Calculated properties

Calculations on interstitial As (As$_{\mathrm{i}}$) in cubic CeO$_{2}$ with DD-RSH-CAM yield a distance from the As atom to its nearest neighbour, O (charge +5) of 1.70 Å, a distance from the As atom to its nearest neighbour, O (charge +3) of 1.89 Å, a distance from the As atom to its nearest neighbour, O (charge +2) of 1.89 Å, a distance from the As atom to its nearest neighbour, O (charge 0) of 1.80 Å and a distance from the As atom to its nearest neighbour, O (charge -1) of 1.79 Å.
With binary-encounter-Bethe (BEB) theory on Hartree-Fock orbitals with an ωB97M-V threshold, we obtain for gaseous ZrCl4(CO) (name: carbonyltetrachlorozirconium) (remark: not checked against measurements; Hartree-Fock's electronic state may differ from DFT's) a total electron-impact ionization cross section at 100 eV of 17.3 Å², a total electron-impact ionization cross section at 200 eV of 13.8 Å², a total electron-impact ionization cross section at 500 eV of 8.09 Å² and a total electron-impact ionization cross section at 1000 eV of 4.90 Å².
With r²SCAN ΔSCF, we obtain for an In atom (with a share of the trapped electrons; neighbours O at 2.15, 2.24, 2.24, 2.30 and 2.44 Å; nearest metal Ga at 2.68 Å; 2.86 Å from the defect) at interstitial H (charge -1; as a hydroxyl; nearest metals Ga at 2.4 Å, Ga at 2.5 Å, Ga at 2.5 Å, Ga at 2.8 Å and In at 2.9 Å) in amorphous In-Ga oxide (In:Ga = 1:1) (remark: not checked against measurements; a learned potential made the glass; it may ionize in a larger cell; metals trap two of the electrons, and in HSE06 such forms are almost never as stable as charge +1; includes a lasting rearrangement of the glass; without the cell's charged background, about 0.2 eV higher per unit of positive charge) a core-level In 3d binding-energy shift (relative to its element's mean in the defect-free film) of -0.70 eV.
With r2SCAN, we obtain for an In atom (bonded to 5 O; 2.65 Å from the defect) at interstitial H (charge +1; as a hydroxyl; nearest metals In at 2.5 Å, In at 2.7 Å, In at 2.8 Å, Zn at 2.8 Å and In at 2.9 Å) in amorphous In-Ga-Zn oxide (In:Ga:Zn = 2:1:2) (remark: such values missed their lab check, which had only other elements; a learned potential made the glass; includes a lasting rearrangement of the glass) a quadrupole coupling C_Q of ¹¹⁵In of -238 MHz and a field-gradient asymmetry η of 0.20.
With B2GP-PLYP-D3(BJ)//ωB97X-D3(BJ), we obtain for gaseous P(vinyl) (name: vinylphosphorus) (remark: not checked against measurements) a vertical ionization energy of 9.53 eV, an adiabatic ionization energy (the cation is rearranged) of 8.65 eV, an adiabatic electron affinity (the anion is rearranged) of 0.76 eV and an anion vertical detachment energy (the anion is rearranged) of 1.08 eV.
Calculations on a P dopant on an Al site (P$_{\mathrm{Al}}$) in wurtzite AlN (in its lowest form at each charge) with r2SCAN (remark: not checked against measurements) yield a lowest principal value of the elastic dipole (positive if it expands the crystal) (charge +2, Fermi level at the valence band top) of -12.4 eV, a middle principal value of the elastic dipole (positive if it expands the crystal) (charge +2, Fermi level at the valence band top) of -12.4 eV and a highest principal value of the elastic dipole (positive if it expands the crystal) (charge +2, Fermi level at the valence band top) of 6.9 eV.
Calculations on wurtzite GaN doped with 33.3% Sc on the cation sites ((0001) film at +2% biaxial strain, one quasi-random Ga32Sc16N48 cell) with r²SCAN+rVV10 (remark: not checked against measurements) yield an electromechanical coupling kt² of 19.8 %.
With transition-state theory on HSE06-D3(BJ)//r²SCAN+rVV10, we obtain for bis(ethylcyclopentadienyl)ruthenium adsorbed on a full inhibitor layer of butylphosphonic acid (bound by BuPO3H2 + OH* → PC4H10O3* + H2O; 0.7 per nm²) on methylated amorphous SiO2 (a model of SiOCH), with 2.8 Si-CH3 and 1.4 OH per nm² (1.45 nm² cell) (remark: not checked against measurements; one patch of a glass that a learned potential made; the slab may have a lower form; with estimated vibrations) a Arrhenius activation energy of molecular desorption (250 °C) of 0.90 eV, a log10 of the rate constant of molecular desorption in s⁻¹ (150 °C) of 7.5, a log10 of the rate constant of molecular desorption in s⁻¹ (250 °C) of 9.6 and a log10 of the rate constant of molecular desorption in s⁻¹ (350 °C) of 11.0.
With r²SCAN on r²SCAN+rVV10 geometries, we obtain for a surface F atom (bonded to Al; 1.5 Å below the surface's top heavy atom) of amorphous Al2O3 with 7.2 F per nm² (remark: one small patch, and a learned potential made the glass; the surface is metastable, as it has a lower form) a Bader charge of F (ground state) of -0.84 e and a Bader charge of F (with the core hole, counting its charge) of 0.02 e.
With rev-vdW-DF2, we obtain for the reaction Ru(tmm)* + O* → Ru(CH2C(CH)CH2)* + OH* on Ru(10-15) (tmm: trimethylenemethane) (remark: this method puts whole depositions too far uphill) a reaction energy (each species adsorbed separately) of 0.21 eV.
Calculations on a substrate-free HfO$_{2}$ film with a thickness of 5 cation layers, cut parallel to the (111) plane of the polar Pca21 crystal (polar axis c, with 1 H2O taken up on each face per 45 Å² cell) with r²SCAN+rVV10 (remark: not checked against measurements; includes the effect of the field from its faces' net charge) yield an excess energy per surface area (mean of both faces, relative to the crystal and free H2O at 0 K) of 1.131 J/m² and an energy relative to the bulk monoclinic (P21/c) phase and free H2O at 0 K of 361.8 meV per cation.
Calculations on orthorhombic Y$_{2}$AlGe$_{3}$ (Pnma, No. 62) (r2SCAN structure, axes b < a < c) with LAK yield a ballistic conductance per area (across the (001) plane) of 0.178 ×10¹⁵ S/m², a ballistic conductance per area (across the (100) plane) of 0.375 ×10¹⁵ S/m², a ballistic conductance per area (across the (010) plane) of 0.190 ×10¹⁵ S/m², a ballistic conductance per area (across the (110) plane) of 0.276 ×10¹⁵ S/m², a ballistic conductance per area (across the (101) plane) of 0.358 ×10¹⁵ S/m² and a ballistic conductance per area (across the (011) plane) of 0.189 ×10¹⁵ S/m².